Relaxed structures from a DFT study of interstitial N at the Si core of the basal 90° Shockley partial in SiC (P63mc)

They can include metastable forms and reference structures, such as a clean host or a free molecule. Learned potentials proposed many of the starting structures, and made any amorphous part.

The defect in the dipole's cell (C448NSi448, charge -1), relaxed in r2SCAN:
897
Lattice="19.5304 -20.1947 -1.4829 17.7455 20.1947 1.5496 0 0 12.3107" pbc="T T T"
C 7.012 -2.979 -0.083
Si 5.334 -2.254 -0.098
C 19.112 -17.969 -0.006
Si 20.905 -17.345 -0.017
C 15.697 -15.42 0.017
C 20.987 -15.45 0.002
Si 17.466 -14.8 0.013
Si 22.777 -14.826 0.003
C 17.502 -12.905 0.025
C 22.816 -12.921 0.024
Si 15.738 -12.274 0.03
Si 21.043 -12.285 0.025
Si 26.389 -12.313 0.043
C 10.429 -10.41 0.034
C 15.737 -10.394 0.04
C 21.053 -10.39 0.038
C 26.4 -10.397 0.045
Si 13.963 -9.778 0.042
Si 19.273 -9.759 0.041
Si 24.62 -9.745 0.042
C 8.648 -7.95 0.008
C 24.617 -7.829 0.049
C 29.976 -7.829 0.049
Si 10.421 -7.357 0.041
Si 26.402 -7.172 0.049
C 31.82 -5.324 0.038
Si 6.935 -4.853 -0.031
Si 28.186 -4.568 0.042
C 33.752 -2.818 0.02
C 28.181 -2.598 0.033
Si 31.985 -2.15 0.021
C 13.942 -7.899 0.054
C 19.251 -7.862 0.054
Si 15.697 -7.258 0.059
Si 21.024 -7.228 0.053
C 10.413 -5.508 0.061
C 15.645 -5.374 0.076
C 20.969 -5.337 0.063
C 26.387 -5.254 0.051
Si 12.14 -4.819 0.081
Si 17.393 -4.727 0.074
Si 22.741 -4.687 0.061
C 12.084 -2.934 0.125
C 17.276 -2.834 0.089
C 22.62 -2.796 0.069
Si 15.482 -2.219 0.107
Si 20.794 -2.184 0.076
Si 26.222 -2.056 0.053
C 15.252 -0.334 0.133
C 20.567 -0.302 0.086
C 25.818 -0.214 0.081
Si 18.766 0.323 0.094
Si 24.036 0.367 0.078
Si 28.831 0.533 0.13
Si 10.321 -2.408 0.153
Si 13.426 0.278 0.186
C 9.896 -0.575 0.449
C 8.309 -0.559 1.102
Si 7.891 -2.392 1.443
C 2.931 -0.318 1.429
Si 4.758 0.293 1.375
C 4.938 2.184 1.438
Si 6.777 2.768 1.441
Si 18.251 -17.332 1.537
C 23.658 -15.471 1.538
C 18.333 -15.439 1.549
Si 20.112 -14.811 1.546
Si 7.767 -7.351 1.54
C 7.78 -5.494 1.523
C 4.439 -2.875 1.454
Si 2.714 -2.214 1.462
C 34.912 -0.294 1.541
C 29.756 -0.203 1.535
Si 36.698 0.332 1.534
Si 31.481 0.381 1.547
C 6.82 4.676 1.495
C 12.207 9.775 1.548
Si 10.431 10.438 1.541
Si 15.777 10.406 1.55
C 15.802 12.307 1.533
C 21.099 12.284 1.536
Si 17.585 12.931 1.531
Si 22.871 12.888 1.537
Si 12.245 12.972 1.531
C 17.647 14.823 1.514
C 22.909 14.764 1.515
Si 14.105 15.482 1.517
Si 19.436 15.452 1.508
C 19.558 17.349 1.48
Si 17.814 17.995 1.487
Si 14.836 -14.774 1.557
C 14.86 -12.89 1.567
C 20.153 -12.912 1.561
C 25.489 -12.945 1.575
Si 13.092 -12.271 1.57
Si 18.384 -12.282 1.566
Si 23.713 -12.293 1.567
C 13.089 -10.403 1.579
C 18.389 -10.393 1.578
C 23.726 -10.389 1.578
Si 11.314 -9.806 1.576
Si 16.614 -9.764 1.582
Si 21.943 -9.753 1.579
Si 27.292 -9.745 1.587
C 11.303 -7.944 1.581
C 16.589 -7.874 1.595
C 21.929 -7.849 1.59
C 27.298 -7.819 1.587
Si 13.054 -7.298 1.594
Si 18.353 -7.242 1.595
Si 23.709 -7.205 1.589
Si 29.083 -7.169 1.586
C 13.019 -5.424 1.616
C 18.295 -5.355 1.609
C 23.668 -5.308 1.596
C 29.101 -5.239 1.578
Si 9.543 -4.918 1.602
Si 14.753 -4.752 1.62
Si 20.055 -4.712 1.605
Si 30.934 -4.662 1.575
Si 25.45 -4.636 1.592
C 14.651 -2.859 1.646
C 19.933 -2.82 1.615
C 31.023 -2.768 1.562
C 25.355 -2.74 1.596
Si 18.126 -2.201 1.627
Si 34.683 -2.188 1.554
Si 23.495 -2.149 1.606
Si 29.238 -2.034 1.557
C 17.915 -0.316 1.637
C 23.217 -0.276 1.62
Si 21.421 0.339 1.621
Si 26.732 0.527 1.613
C 10.508 2.084 1.644
C 15.935 2.202 1.633
C 21.242 2.231 1.61
C 31.607 2.279 1.561
C 26.437 2.393 1.597
Si 12.302 2.768 1.639
Si 17.699 2.837 1.617
Si 22.983 2.874 1.607
Si 33.371 2.884 1.557
Si 28.166 3.034 1.582
C 12.236 4.671 1.597
C 17.612 4.726 1.595
C 22.916 4.763 1.592
C 28.178 4.887 1.58
Si 8.626 5.287 1.558
Si 14.02 5.331 1.593
Si 19.379 5.365 1.589
Si 24.659 5.437 1.594
Si 29.949 5.456 1.575
C 8.636 7.218 1.552
C 13.991 7.238 1.572
C 19.338 7.258 1.574
C 24.638 7.309 1.582
C 29.955 7.327 1.58
Si 12.204 7.863 1.565
Si 17.559 7.879 1.57
Si 22.867 7.896 1.575
Si 28.179 7.926 1.583
C 17.551 9.77 1.554
C 22.854 9.769 1.561
Si 21.088 10.397 1.554
Si 26.397 10.382 1.57
C 9.558 -3.088 1.664
Si 12.868 -2.261 1.672
Si 16.104 0.308 1.661
C 12.575 -0.378 1.753
Si 10.704 0.185 1.887
Si 7.491 0.207 2.751
C 5.62 -0.36 2.884
Si 6.935 -4.853 3.047
C 7.012 -2.979 2.995
Si 5.334 -2.254 2.98
Si 2.074 0.321 2.982
Si 28.857 0.541 2.96
C 7.684 2.105 2.97
C 2.243 2.213 3.001
Si 4.055 2.826 2.987
Si 5.93 5.333 3.036
Si 22.071 15.422 3.046
C 16.907 17.359 3.033
C 19.103 -17.97 3.077
Si 20.9 -17.346 3.064
C 20.984 -15.451 3.081
C 15.692 -15.424 3.093
Si 17.463 -14.802 3.091
Si 22.776 -14.827 3.081
C 17.501 -12.907 3.103
C 22.815 -12.921 3.101
Si 15.736 -12.277 3.108
Si 21.042 -12.286 3.103
Si 26.389 -12.313 3.12
C 10.429 -10.416 3.112
C 15.737 -10.396 3.119
C 21.053 -10.391 3.116
C 26.399 -10.397 3.123
Si 13.963 -9.78 3.12
Si 19.273 -9.759 3.119
Si 24.62 -9.745 3.119
C 8.649 -7.951 3.085
C 13.942 -7.9 3.132
C 19.251 -7.863 3.132
C 24.617 -7.83 3.126
C 29.976 -7.831 3.125
Si 10.421 -7.357 3.118
Si 15.697 -7.259 3.136
Si 21.024 -7.229 3.131
Si 26.402 -7.173 3.126
C 10.413 -5.508 3.139
C 20.969 -5.338 3.141
C 26.387 -5.255 3.127
C 31.821 -5.325 3.115
Si 22.74 -4.689 3.137
Si 28.186 -4.571 3.111
C 22.62 -2.797 3.144
C 33.755 -2.82 3.097
C 28.182 -2.604 3.089
Si 31.99 -2.151 3.095
Si 26.226 -2.059 3.134
C 32.316 -0.271 3.076
Si 34.075 0.346 3.084
C 34.22 2.24 3.094
C 23.865 2.258 3.142
C 29.025 2.413 3.1
Si 9.544 2.692 3.136
Si 20.355 2.85 3.147
Si 30.775 2.946 3.098
Si 25.575 2.956 3.132
C 9.527 4.626 3.115
C 14.934 4.709 3.137
C 20.272 4.738 3.131
C 25.544 4.83 3.127
C 30.82 4.824 3.108
Si 11.32 5.296 3.127
Si 16.709 5.353 3.13
Si 22.029 5.381 3.128
Si 27.298 5.47 3.119
C 11.31 7.219 3.106
C 16.67 7.251 3.112
C 21.993 7.269 3.115
C 27.292 7.333 3.12
Si 9.53 7.865 3.091
Si 14.885 7.872 3.108
Si 20.219 7.883 3.111
Si 25.518 7.914 3.118
C 9.537 9.786 3.079
C 14.883 9.77 3.091
C 20.207 9.768 3.096
C 25.51 9.776 3.109
Si 13.106 10.414 3.085
Si 18.438 10.403 3.091
Si 23.737 10.387 3.098
C 13.13 12.324 3.072
C 18.458 12.299 3.073
C 23.739 12.261 3.081
Si 14.922 12.942 3.07
Si 20.234 12.918 3.071
C 14.982 14.835 3.057
C 20.291 14.807 3.051
Si 16.783 15.463 3.051
C 15.645 -5.375 3.154
Si 12.139 -4.819 3.159
Si 17.393 -4.727 3.152
C 12.084 -2.934 3.202
C 17.276 -2.835 3.166
Si 10.321 -2.408 3.231
Si 15.481 -2.219 3.185
Si 20.795 -2.186 3.152
C 15.251 -0.334 3.21
C 20.573 -0.303 3.159
C 25.853 -0.218 3.169
Si 18.769 0.322 3.17
Si 24.063 0.362 3.158
C 13.243 2.17 3.189
C 18.601 2.215 3.157
Si 15.017 2.817 3.168
Si 13.426 0.278 3.263
C 9.896 -0.575 3.527
C 8.309 -0.559 4.179
C 29.719 -0.225 4.435
C 4.439 -2.876 4.532
Si 7.891 -2.392 4.52
Si 2.715 -2.214 4.541
C 2.933 -0.318 4.509
Si 4.759 0.293 4.454
C 4.939 2.184 4.517
Si 6.777 2.768 4.519
Si 18.236 -17.336 4.618
C 23.657 -15.472 4.615
C 18.326 -15.443 4.628
Si 14.828 -14.782 4.634
Si 20.108 -14.814 4.624
C 14.856 -12.896 4.644
C 20.151 -12.914 4.639
Si 13.089 -12.277 4.649
Si 18.382 -12.284 4.644
Si 23.712 -12.294 4.644
Si 7.768 -7.351 4.618
C 7.78 -5.495 4.601
C 29.098 -5.247 4.65
C 31.015 -2.773 4.634
Si 34.673 -2.186 4.635
Si 29.225 -2.059 4.596
C 34.882 -0.291 4.64
Si 36.683 0.332 4.623
Si 31.451 0.375 4.578
C 31.596 2.272 4.632
Si 33.362 2.88 4.632
Si 28.164 3.024 4.634
C 6.82 4.676 4.573
Si 8.626 5.287 4.636
Si 29.948 5.45 4.647
C 8.636 7.218 4.629
C 13.992 7.238 4.65
Si 12.204 7.863 4.643
Si 17.558 7.879 4.648
C 12.207 9.775 4.626
C 17.551 9.77 4.632
C 22.856 9.767 4.639
Si 10.431 10.437 4.617
Si 15.777 10.406 4.628
Si 21.089 10.396 4.632
Si 26.398 10.379 4.647
C 15.802 12.307 4.613
C 21.1 12.284 4.614
Si 17.585 12.931 4.61
Si 22.872 12.887 4.615
Si 12.245 12.971 4.608
C 17.647 14.823 4.594
C 22.909 14.764 4.593
Si 14.106 15.481 4.594
Si 19.436 15.452 4.586
C 19.559 17.349 4.56
Si 17.814 17.995 4.569
C 18.011 19.892 4.559
C 25.488 -12.946 4.653
C 13.088 -10.408 4.656
C 18.389 -10.394 4.656
C 23.726 -10.39 4.655
Si 11.313 -9.809 4.652
Si 16.614 -9.765 4.66
Si 21.943 -9.753 4.657
Si 27.292 -9.746 4.664
C 11.303 -7.946 4.658
C 16.589 -7.875 4.673
C 21.928 -7.85 4.667
C 27.297 -7.821 4.664
Si 13.054 -7.299 4.672
Si 18.353 -7.242 4.673
Si 23.708 -7.207 4.667
Si 29.083 -7.174 4.661
C 13.019 -5.424 4.693
C 18.295 -5.355 4.686
C 23.666 -5.31 4.673
Si 9.543 -4.918 4.679
Si 14.753 -4.752 4.697
Si 20.055 -4.712 4.683
Si 30.931 -4.667 4.651
Si 25.448 -4.643 4.669
C 9.558 -3.088 4.742
C 14.651 -2.86 4.723
C 19.933 -2.821 4.692
C 25.35 -2.748 4.673
Si 12.868 -2.261 4.75
Si 18.126 -2.201 4.704
Si 23.491 -2.152 4.681
C 17.914 -0.316 4.712
C 23.215 -0.277 4.696
Si 16.104 0.308 4.737
Si 21.419 0.338 4.696
Si 26.662 0.533 4.745
C 10.508 2.084 4.722
C 15.934 2.201 4.71
C 21.246 2.231 4.686
C 26.429 2.392 4.674
Si 12.302 2.768 4.716
Si 17.698 2.837 4.694
Si 22.989 2.874 4.677
C 12.236 4.671 4.674
C 17.612 4.726 4.672
C 22.919 4.761 4.667
C 28.179 4.873 4.651
Si 14.02 5.331 4.671
Si 19.378 5.365 4.666
Si 24.666 5.425 4.664
C 19.338 7.258 4.651
C 24.642 7.3 4.657
C 29.955 7.321 4.656
Si 22.869 7.893 4.651
Si 28.179 7.917 4.66
C 12.575 -0.378 4.83
Si 10.704 0.185 4.965
Si 7.492 0.207 5.828
Si 28.845 0.528 5.814
C 5.621 -0.36 5.962
C 7.685 2.105 6.047
Si 20.898 -17.347 6.139
Si 6.936 -4.853 6.125
C 7.013 -2.979 6.073
C 28.158 -2.64 6.145
Si 5.335 -2.254 6.058
Si 2.073 0.32 6.059
C 2.241 2.212 6.078
Si 4.055 2.826 6.065
Si 5.93 5.333 6.113
C 13.129 12.323 6.15
Si 14.921 12.943 6.149
Si 20.235 12.918 6.149
C 14.98 14.838 6.137
C 20.291 14.807 6.129
Si 22.071 15.422 6.124
Si 16.78 15.465 6.13
C 16.901 17.362 6.113
C 19.099 -17.971 6.15
C 20.983 -15.452 6.158
C 15.682 -15.426 6.173
Si 17.457 -14.805 6.169
Si 22.775 -14.827 6.158
C 17.498 -12.909 6.18
C 22.815 -12.922 6.179
Si 15.734 -12.278 6.185
Si 21.041 -12.287 6.18
Si 26.389 -12.314 6.198
C 10.429 -10.418 6.188
C 15.736 -10.397 6.196
C 21.053 -10.391 6.193
C 26.399 -10.398 6.2
Si 13.963 -9.781 6.197
Si 19.273 -9.76 6.197
Si 24.619 -9.747 6.197
C 8.648 -7.952 6.163
C 13.942 -7.901 6.209
C 19.251 -7.863 6.209
C 24.614 -7.833 6.204
C 29.974 -7.83 6.203
Si 10.421 -7.358 6.195
Si 15.697 -7.259 6.214
Si 21.024 -7.229 6.208
Si 26.398 -7.179 6.204
C 10.413 -5.508 6.217
C 15.645 -5.375 6.232
C 20.969 -5.338 6.219
C 26.38 -5.266 6.205
C 31.817 -5.327 6.192
Si 12.139 -4.819 6.236
Si 17.393 -4.727 6.229
Si 22.74 -4.689 6.215
Si 28.176 -4.589 6.18
C 17.276 -2.835 6.244
C 22.62 -2.798 6.222
C 33.735 -2.81 6.174
Si 20.793 -2.185 6.229
Si 31.958 -2.154 6.176
Si 26.222 -2.082 6.21
C 20.564 -0.303 6.232
C 32.184 -0.26 6.18
Si 18.764 0.322 6.245
Si 34.005 0.346 6.176
Si 24.031 0.368 6.238
C 18.6 2.216 6.233
C 34.193 2.238 6.177
C 23.862 2.262 6.221
C 29 2.367 6.162
Si 9.544 2.692 6.214
Si 15.017 2.817 6.246
Si 20.354 2.851 6.222
Si 30.755 2.934 6.17
Si 25.574 2.961 6.215
C 9.527 4.626 6.193
C 14.934 4.709 6.214
C 20.272 4.739 6.207
C 25.545 4.827 6.205
C 30.808 4.811 6.183
Si 11.32 5.296 6.204
Si 16.709 5.353 6.208
Si 22.03 5.381 6.202
Si 27.305 5.449 6.2
C 11.31 7.219 6.183
C 16.67 7.251 6.189
C 21.994 7.269 6.191
C 27.296 7.318 6.199
Si 9.531 7.865 6.168
Si 14.885 7.871 6.186
Si 20.219 7.883 6.187
Si 25.521 7.908 6.194
C 9.537 9.786 6.157
C 14.883 9.77 6.169
C 20.207 9.768 6.173
C 25.512 9.771 6.185
Si 13.106 10.414 6.163
Si 18.438 10.403 6.168
Si 23.739 10.384 6.176
C 18.458 12.299 6.152
C 23.74 12.258 6.158
C 12.084 -2.934 6.28
Si 10.321 -2.408 6.308
Si 15.481 -2.219 6.262
C 15.251 -0.334 6.287
C 25.823 -0.223 6.26
Si 13.426 0.278 6.341
C 13.243 2.17 6.266
C 9.897 -0.575 6.605
C 8.31 -0.559 7.257
C 29.422 -0.254 7.421
Si 4.76 0.292 7.531
C 4.439 -2.876 7.609
Si 7.891 -2.392 7.598
Si 2.715 -2.214 7.618
C 2.935 -0.319 7.585
C 4.939 2.183 7.594
Si 6.778 2.768 7.597
C 19.557 17.349 7.638
Si 17.812 17.995 7.647
C 18.01 19.891 7.636
Si 18.236 -17.336 7.691
C 23.657 -15.472 7.692
C 18.326 -15.443 7.704
Si 14.828 -14.779 7.716
Si 20.108 -14.814 7.7
C 14.856 -12.894 7.723
C 20.151 -12.914 7.716
C 25.488 -12.946 7.73
Si 13.089 -12.275 7.725
Si 18.382 -12.284 7.721
Si 23.712 -12.294 7.722
C 13.088 -10.407 7.732
C 18.389 -10.394 7.733
C 23.725 -10.39 7.733
Si 11.313 -9.808 7.729
Si 16.613 -9.765 7.736
Si 21.943 -9.753 7.734
Si 27.291 -9.747 7.742
C 11.302 -7.945 7.735
C 16.589 -7.875 7.75
C 21.929 -7.85 7.745
C 27.296 -7.822 7.742
Si 7.767 -7.351 7.695
Si 13.054 -7.299 7.749
Si 23.708 -7.207 7.745
Si 29.08 -7.172 7.741
C 7.78 -5.495 7.678
C 29.093 -5.244 7.731
Si 30.926 -4.669 7.728
C 30.997 -2.776 7.709
Si 34.664 -2.186 7.711
Si 29.183 -2.107 7.661
C 34.869 -0.293 7.701
Si 36.675 0.332 7.691
Si 31.283 0.411 7.698
C 31.55 2.288 7.726
Si 28.168 2.948 7.745
Si 33.337 2.878 7.716
C 6.82 4.676 7.65
C 17.612 4.726 7.749
C 22.917 4.764 7.743
C 28.18 4.826 7.735
Si 8.626 5.287 7.714
Si 14.02 5.331 7.748
Si 19.379 5.365 7.744
Si 24.662 5.431 7.738
Si 29.942 5.434 7.731
C 8.636 7.218 7.707
C 13.991 7.238 7.727
C 19.338 7.258 7.729
C 24.641 7.303 7.732
C 29.952 7.311 7.735
Si 12.204 7.863 7.72
Si 17.559 7.879 7.726
Si 22.868 7.894 7.728
Si 28.18 7.916 7.735
C 12.207 9.775 7.704
C 17.551 9.77 7.71
C 22.856 9.767 7.716
Si 10.43 10.437 7.695
Si 15.777 10.406 7.706
Si 21.089 10.396 7.709
Si 26.398 10.378 7.724
C 15.801 12.308 7.69
C 21.1 12.283 7.691
Si 17.585 12.931 7.688
Si 22.872 12.886 7.692
Si 12.243 12.97 7.686
C 17.646 14.824 7.672
C 22.91 14.763 7.67
Si 14.098 15.485 7.671
Si 19.436 15.452 7.664
Si 18.353 -7.242 7.75
C 13.019 -5.424 7.771
C 18.295 -5.354 7.764
C 23.667 -5.309 7.752
Si 9.543 -4.918 7.757
Si 14.753 -4.752 7.775
Si 20.055 -4.712 7.761
Si 25.451 -4.643 7.75
C 9.558 -3.088 7.819
C 14.651 -2.859 7.801
C 19.932 -2.82 7.77
C 25.353 -2.743 7.755
Si 12.868 -2.261 7.827
Si 18.125 -2.2 7.781
Si 23.484 -2.15 7.761
C 17.913 -0.316 7.79
C 23.187 -0.276 7.77
Si 16.103 0.308 7.815
Si 21.401 0.338 7.77
Si 26.553 0.499 7.806
C 10.508 2.084 7.8
C 15.934 2.202 7.787
C 21.239 2.232 7.762
C 26.418 2.361 7.759
Si 12.303 2.768 7.794
Si 17.698 2.837 7.771
Si 22.98 2.879 7.755
C 12.236 4.671 7.752
C 12.576 -0.378 7.908
Si 10.705 0.185 8.042
N 28.189 0.072 8.198
Si 7.492 0.207 8.906
C 5.622 -0.36 9.039
Si 5.335 -2.254 9.135
Si 2.073 0.32 9.132
C 7.685 2.105 9.125
Si 4.055 2.826 9.141
C 19.104 -17.97 9.224
Si 20.9 -17.346 9.214
C 20.984 -15.451 9.234
Si 17.462 -14.802 9.247
Si 22.776 -14.827 9.235
C 8.648 -7.951 9.24
Si 6.936 -4.853 9.202
C 7.013 -2.979 9.15
Si 31.949 -2.152 9.247
C 32.18 -0.259 9.22
Si 34.003 0.347 9.229
C 2.241 2.212 9.153
C 34.194 2.238 9.247
Si 5.93 5.333 9.191
Si 9.531 7.865 9.246
C 9.537 9.786 9.235
C 14.883 9.77 9.247
Si 13.105 10.415 9.241
Si 18.438 10.403 9.246
C 13.128 12.324 9.228
C 18.458 12.299 9.229
C 23.74 12.259 9.236
Si 14.92 12.944 9.226
Si 20.235 12.918 9.226
C 14.977 14.841 9.213
C 20.291 14.807 9.207
Si 22.071 15.422 9.201
Si 16.778 15.466 9.207
C 16.894 17.364 9.189
C 15.69 -15.424 9.251
C 17.5 -12.907 9.258
C 22.815 -12.921 9.257
Si 15.736 -12.276 9.263
Si 21.042 -12.286 9.258
Si 26.389 -12.314 9.276
C 10.428 -10.414 9.265
C 15.737 -10.395 9.273
C 21.053 -10.39 9.271
C 26.399 -10.397 9.279
Si 13.963 -9.78 9.274
Si 19.273 -9.759 9.274
Si 24.62 -9.746 9.275
C 13.942 -7.9 9.286
C 19.251 -7.863 9.287
C 24.617 -7.83 9.282
C 29.974 -7.829 9.282
Si 10.421 -7.358 9.273
Si 15.697 -7.259 9.291
Si 21.024 -7.228 9.286
Si 26.401 -7.175 9.282
C 10.413 -5.508 9.294
C 15.645 -5.375 9.309
C 20.969 -5.337 9.296
C 26.387 -5.258 9.286
C 31.815 -5.324 9.27
Si 12.139 -4.819 9.314
Si 17.393 -4.727 9.307
Si 22.74 -4.688 9.294
Si 28.187 -4.576 9.277
C 17.276 -2.834 9.322
C 22.618 -2.796 9.301
C 33.729 -2.808 9.252
C 28.187 -2.616 9.261
Si 15.482 -2.219 9.34
Si 20.792 -2.183 9.308
Si 26.227 -2.057 9.293
C 20.56 -0.301 9.314
C 25.766 -0.2 9.325
Si 18.762 0.323 9.325
Si 24.001 0.376 9.314
C 13.243 2.17 9.344
C 18.599 2.216 9.311
C 23.848 2.269 9.296
C 28.991 2.427 9.345
Si 9.544 2.692 9.292
Si 15.018 2.817 9.324
Si 20.353 2.852 9.301
Si 30.751 2.943 9.288
Si 25.556 2.977 9.293
C 9.527 4.626 9.27
C 14.934 4.709 9.292
C 20.273 4.739 9.285
C 25.54 4.839 9.277
C 30.808 4.818 9.275
Si 11.32 5.296 9.282
Si 16.709 5.353 9.285
Si 22.03 5.382 9.282
Si 27.301 5.457 9.271
C 11.31 7.219 9.261
C 16.671 7.251 9.267
C 21.994 7.269 9.269
C 27.295 7.323 9.271
Si 14.885 7.871 9.264
Si 20.22 7.883 9.265
Si 25.52 7.909 9.27
C 20.207 9.768 9.251
C 25.511 9.773 9.263
Si 23.738 10.385 9.253
C 12.084 -2.934 9.357
Si 10.321 -2.408 9.386
C 15.252 -0.334 9.366
Si 13.426 0.278 9.419
C 9.897 -0.575 9.682
Si 28.599 0.663 9.75
C 8.309 -0.559 10.335
Si 4.76 0.292 10.607
C 4.439 -2.875 10.686
Si 7.891 -2.392 10.676
Si 2.715 -2.214 10.694
C 2.934 -0.318 10.66
C 4.939 2.184 10.67
Si 6.778 2.768 10.674
C 6.82 4.676 10.728
C 17.646 14.824 10.748
C 22.91 14.764 10.748
Si 14.096 15.487 10.749
Si 19.436 15.452 10.741
C 19.557 17.349 10.713
Si 17.811 17.995 10.721
C 18.009 19.891 10.704
Si 18.25 -17.332 10.77
C 23.658 -15.471 10.77
C 18.333 -15.44 10.781
Si 14.834 -14.775 10.793
Si 20.112 -14.811 10.778
C 14.859 -12.89 10.801
C 20.153 -12.912 10.794
C 25.489 -12.945 10.808
Si 13.092 -12.269 10.804
Si 18.384 -12.282 10.798
Si 23.713 -12.294 10.8
C 13.089 -10.402 10.811
C 18.389 -10.393 10.811
C 23.726 -10.389 10.811
Si 11.313 -9.806 10.807
Si 16.614 -9.764 10.814
Si 21.943 -9.753 10.812
Si 27.292 -9.745 10.82
C 11.302 -7.944 10.813
C 16.589 -7.874 10.828
C 21.929 -7.849 10.823
C 27.298 -7.82 10.821
Si 7.767 -7.35 10.773
Si 13.054 -7.298 10.827
Si 18.353 -7.241 10.828
Si 23.709 -7.205 10.822
Si 29.082 -7.171 10.821
C 7.78 -5.494 10.756
C 13.019 -5.424 10.849
C 18.295 -5.354 10.842
C 23.667 -5.308 10.829
C 29.098 -5.243 10.816
Si 9.543 -4.918 10.835
Si 20.055 -4.711 10.839
Si 30.929 -4.664 10.81
Si 25.45 -4.638 10.825
C 19.933 -2.819 10.848
C 31.01 -2.768 10.799
C 25.352 -2.743 10.828
Si 34.669 -2.186 10.785
Si 23.487 -2.148 10.84
Si 29.218 -2.058 10.805
C 34.878 -0.291 10.761
Si 36.681 0.332 10.759
Si 31.426 0.38 10.804
C 21.239 2.232 10.842
C 31.593 2.272 10.806
Si 17.699 2.837 10.85
Si 22.981 2.879 10.839
Si 33.36 2.88 10.795
C 12.236 4.671 10.83
C 17.613 4.726 10.828
C 22.917 4.765 10.824
C 28.168 4.906 10.83
Si 8.626 5.287 10.791
Si 14.02 5.331 10.826
Si 19.379 5.365 10.822
Si 24.663 5.433 10.822
Si 29.946 5.458 10.815
C 8.636 7.218 10.785
C 13.991 7.238 10.805
C 19.338 7.258 10.806
C 24.642 7.305 10.811
C 29.955 7.327 10.815
Si 12.204 7.863 10.798
Si 17.559 7.879 10.803
Si 22.869 7.894 10.807
Si 28.177 7.92 10.813
C 12.207 9.775 10.782
C 17.55 9.77 10.787
C 22.856 9.768 10.794
Si 10.43 10.438 10.773
Si 15.777 10.407 10.783
Si 21.089 10.397 10.787
Si 26.397 10.38 10.802
C 15.801 12.308 10.767
C 21.1 12.284 10.769
Si 17.585 12.931 10.764
Si 22.872 12.887 10.77
Si 12.243 12.972 10.764
Si 14.753 -4.752 10.853
C 9.558 -3.088 10.897
C 14.651 -2.859 10.879
Si 12.868 -2.26 10.905
Si 18.126 -2.2 10.86
C 17.914 -0.315 10.87
C 23.188 -0.274 10.852
C 29.677 -0.22 10.881
Si 16.104 0.309 10.894
Si 21.404 0.339 10.853
Si 26.562 0.591 10.86
C 10.508 2.084 10.877
C 15.935 2.202 10.866
C 26.389 2.452 10.85
Si 12.303 2.768 10.872
Si 28.138 3.07 10.862
C 12.576 -0.378 10.986
Si 10.704 0.185 11.12
Si 7.491 0.207 11.984
C 5.62 -0.36 12.117
Si 2.074 0.321 12.208
C 7.684 2.105 12.203
C 2.243 2.213 12.23
Si 4.056 2.826 12.218
C 32.293 -0.268 12.315
Si 34.063 0.346 12.316
C 34.219 2.24 12.326
Si 30.768 2.944 12.343
C 9.527 4.626 12.348
C 30.817 4.823 12.347
Si 5.93 5.333 12.268
C 11.31 7.219 12.339
C 16.671 7.251 12.345
C 21.994 7.27 12.348
Si 9.53 7.866 12.324
Si 14.885 7.872 12.341
Si 20.22 7.883 12.343
C 9.537 9.787 12.313
C 14.883 9.77 12.324
C 20.207 9.768 12.328
C 25.508 9.779 12.342
Si 13.106 10.415 12.318
Si 18.438 10.403 12.323
Si 23.736 10.388 12.331
C 13.129 12.324 12.305
C 18.458 12.299 12.306
C 23.739 12.261 12.314
Si 14.921 12.944 12.303
Si 20.234 12.918 12.304
C 14.979 14.839 12.288
C 20.291 14.807 12.284
Si 22.071 15.422 12.278
Si 16.779 15.465 12.284
C 16.898 17.363 12.264
C 13.243 2.17 12.422
C 18.6 2.216 12.39
C 23.853 2.264 12.38
C 29.014 2.412 12.358
Si 9.544 2.692 12.369
Si 15.018 2.817 12.401
Si 20.354 2.851 12.381
Si 25.553 2.985 12.391
C 14.934 4.709 12.37
C 20.273 4.739 12.364
C 25.536 4.85 12.372
Si 11.32 5.296 12.36
Si 16.709 5.353 12.363
Si 22.03 5.382 12.361
Si 27.29 5.487 12.365
C 27.29 7.344 12.357
Si 25.515 7.917 12.352
C 18.012 19.891 13.779
